First-principles data

When the gas-phase reaction TeCl(NMe2) → TeCl + NMe2 is calculated with PBE0-D3(BJ), the R(Te-N_LG) in the reactant, LG = leaving group is 1.965 Å, the total Wiberg-Mayer bond index to the leaving ligand is 1.02, the relaxed force constant of the bond that breaks is 306 N/m, the q_Bader(LG), reactant (LG = leaving group) is -0.37 e and the De (frozen fragment geometries) is 229 kJ/mol.